Simulation summary

According to PBEsol, P42/nmc Hf0.5Zr0.5O2 containing 3.12 cation% Mg, compensating O vacancies on 1.56% and further uncompensated O vacancies on 1.56% of the O sites (fully relaxed, single Zr16Hf15MgO62 SQS) (remark: the same calculation in r2SCAN+rVV10 missed its lab check; the cell is held, and may deform if free; linear only in small fields; functionals disagree widely) has a mean strain-clamped static permittivity, electronic plus ionic of 103.7, a minimum principal value of the static relative permittivity tensor at fixed strain of 20.5, an intermediate principal component of the static permittivity tensor (clamped) of 66.4 and a largest principal low-frequency dielectric constant, clamped (fixed strain) of 224.1.

According to HSE06, t-ZrO2:Ho (P42/nmc) with 18.8% Ho on the cation sublattice and 4.69% charge-compensating V_O on the O sublattice (fully relaxed, single Zr26Ho6O61 SQS) (remark: the same calculation in r2SCAN+rVV10 missed its lab check; the tetragonal cell is distorted, and is tetragonal only on average; nearer to cubic than to tetragonal) has a mean strain-clamped static permittivity, electronic plus ionic of 31.2, a minimum principal value of the static relative permittivity tensor at fixed strain of 28.4, an intermediate principal component of the static permittivity tensor (clamped) of 31.8 and a largest principal low-frequency dielectric constant, clamped (fixed strain) of 33.3.

According to LDA, a (111) superlattice of rock-salt MgO and ZnO (3 and 1 cation planes in turn, stress-free, space group R-3m, pseudocubic axes a ≤ b ≤ c, single domain at 0 K and fixed strain) (remark: not checked against measurements; r2SCAN+rVV10 misses the rise in permittivity seen in real (Be,Mg)O films) has a mean static relative permittivity of 12.1, an out-of-plane static dielectric constant of 11.2, an a-axis static dielectric constant of 12.1, an εb(0) of 12.1 and a static dielectric constant along c of 12.1.

According to r2SCAN+rVV10 with PBEsol's Born charges and ε∞, perovskite-structured BaZrO3 with 1 vacancy on the Zr sublattice and 2 on the O sublattice per 8 f.u. (minimum-energy configuration among those sampled, fully optimized, Pm symmetry, a ≤ b ≤ c in pseudocubic notation, monodomain, clamped-cell response at 0 K) (remark: this method missed its lab check; the cell is polar, so this may be a frozen ferroelectric's response) has a mean static relative permittivity of 40.3, an a-axis static dielectric constant of 44.9, an εb(0) of 43.0 and a static dielectric constant along c of 32.9.

At the PBEsol level, Pca2₁ HfO2 with La on 9.38% and V on 9.38% of the cation sites (fully relaxed, single Hf26La3V3O64 SQS) (remark: the polar phase is strongly distorted) shows a mean strain-clamped static permittivity, electronic plus ionic of 30.7, a κ along the long axis a (static, fixed strain) of 24.2, a constant-strain static dielectric constant, b-axis component of 31.5 and a static dielectric constant along the polar c axis at fixed strain of 36.3.

At the r2SCAN level, tetragonal (P42/nmc) HfO2 with Nd on 6.25% of the cation sites and compensating vacancies on 1.56% of the O sites (clamped to the polar phase's (001) plane at 0% biaxial strain, in its own lowest orientation, one quasi-random Hf30Nd2O63 cell) (remark: the same calculation in r2SCAN+rVV10 missed its lab check; the tetragonal cell is distorted, and is tetragonal only on average) shows a mean strain-clamped static permittivity, electronic plus ionic of 29.8, a zero-frequency out-of-plane permittivity, strain-clamped, with in-plane fourfold axis of 29.4, a minimum principal value of the static relative permittivity tensor at fixed strain of 25.1, an intermediate principal component of the static permittivity tensor (clamped) of 29.2 and a largest principal low-frequency dielectric constant, clamped (fixed strain) of 35.1.

According to LDA, the Ruddlesden-Popper phase Ca4Hf3O10 (coherent (001) film at +2% biaxial strain, one P21/c domain, ideal R-P cell axes chosen so that a ≤ b, 0 K, strain held constant) (remark: not checked against measurements; the Ruddlesden-Popper cell can't hold tilts that may lower it) has a mean static relative permittivity of 25.5, a static εr perpendicular to the film surface of 20.5, an a-axis static dielectric constant of 28.0, an εb(0) of 28.0 and a static dielectric constant along c of 20.5.

According to PBEsol, (Si, Sn)-codoped t-ZrO2 (P42/nmc) with dopants on 3.12% and 3.12% of cation sites, respectively (fully relaxed, single Zr30SiSnO64 SQS) (remark: the same calculation in r2SCAN+rVV10 missed its lab check) has a mean strain-clamped static permittivity, electronic plus ionic of 46.6, a minimum principal value of the static relative permittivity tensor at fixed strain of 21.0, an intermediate principal component of the static permittivity tensor (clamped) of 58.4 and a largest principal low-frequency dielectric constant, clamped (fixed strain) of 60.6.